The reaction SiH4(g) → SiH3* + H* (dissociative adsorption; SiH3 goes to the Ge atom and H to the Si atom) at the two atoms of one dimer (bare Si and bare Ge) on clean 2×1 surface of pseudomorphic Si0.75Ge0.25(001) with the Si in-plane lattice parameter (in-plane strain −1.0%) (2.36 nm² simulation cell) was studied in transition-state theory on HSE06-D3(BJ)//r²SCAN+rVV10 (remark: r2SCAN+rVV10 missed its lab check on barriers; one random arrangement of the alloy), where its log10 of the rate of crossing the barrier in s⁻¹ (from the gas at 1 Torr, per free site, 400 °C) equals 3.1, its log10 of the rate of crossing the barrier in s⁻¹ (from the gas at 1 Torr, per free site, 600 °C) equals 3.1, its log10 of the rate of crossing the barrier in s⁻¹ (from the gas at 1 Torr, per free site, 800 °C) equals 3.2, its log10 of the rate of crossing the barrier in s⁻¹ (from the gas at 1 Torr, per free site, 1000 °C) equals 3.3, its log10 of the rate constant of crossing the barrier in s⁻¹ (from the adsorbed state, 400 °C) equals 8.9 and its log10 of the rate constant of crossing the barrier in s⁻¹ (from the adsorbed state, 600 °C) equals 9.7. Within transition-state theory on RPBE//r²SCAN+rVV10, the ligand transfer F* + SiHCl(CH3)2 → H* + SiFCl(CH3)2, which hands H to a top Zn atom (originally bonded to 4 F and 1 O) on fluorinated (10-10)-oriented wurtzite ZnO, fluorine areal density 11.9×10¹⁴ cm⁻² (in-plane supercell area: 1.34 nm2) (remark: r2SCAN+rVV10 missed its lab check on barriers; other bonds change too; the surface is metastable, as it has a lower form) is found to have a log10 of the rate of crossing the barrier in s⁻¹ (from the gas at 1 Torr, per free site, 150 °C) of -14.9, a log10 of the rate of crossing the barrier in s⁻¹ (from the gas at 1 Torr, per free site, 250 °C) of -12.0 and a log10 of the rate of crossing the barrier in s⁻¹ (from the gas at 1 Torr, per free site, 350 °C) of -9.9. The reaction SiH3Cl(g) → SiH2Cl* + H* (dissociative adsorption) at the two atoms of the upper terrace's last dimer (bare Si and bare Si) on clean Si(001)-(2×1) terraces separated by rebonded SB steps (4.73 nm² simulation cell) was studied in transition-state theory on r²SCAN+rVV10 (remark: this method missed its lab check on barriers; the steps were kept buckled, though a level form with spins is lower in some methods), where its log10 of the rate of crossing the barrier in s⁻¹ (from the gas at 1 Torr, per free site, 400 °C) equals 3.1, its log10 of the rate of crossing the barrier in s⁻¹ (from the gas at 1 Torr, per free site, 600 °C) equals 2.8, its log10 of the rate of crossing the barrier in s⁻¹ (from the gas at 1 Torr, per free site, 800 °C) equals 2.7, its log10 of the rate of crossing the barrier in s⁻¹ (from the gas at 1 Torr, per free site, 1000 °C) equals 2.6, its log10 of the rate constant of crossing the barrier in s⁻¹ (from the adsorbed state, 400 °C) equals 10.7 and its log10 of the rate constant of crossing the barrier in s⁻¹ (from the adsorbed state, 600 °C) equals 10.8. Within transition-state theory on r²SCAN+rVV10, the etch step (*Ge)3GeCl + HF(g) → (*Ge)2GeClF + *GeH (HF breaking the Ge-Ge back bond) on Ge(111):Cl (1 Cl per top Ge) (lateral cell size: 1.25 nm²) (remark: this method missed its lab check on barriers) is found to have a log10 of the rate of crossing the barrier in s⁻¹ (from the gas at 1 Torr, per free site, 25 °C) of -32.4, a log10 of the rate of crossing the barrier in s⁻¹ (from the gas at 1 Torr, per free site, 250 °C) of -17.4, a log10 of the rate of crossing the barrier in s⁻¹ (from the gas at 1 Torr, per free site, 600 °C) of -9.4, a log10 of the rate constant of crossing the barrier in s⁻¹ (from the adsorbed state, 25 °C) of -26.4 and a log10 of the rate constant of crossing the barrier in s⁻¹ (from the adsorbed state, 250 °C) of -10.5.